DFT results

When triclinic CuCd₂P₂O₈ in P1̄ is calculated with DFT (PBE), the computed smallest direct gap is 1.06 eV.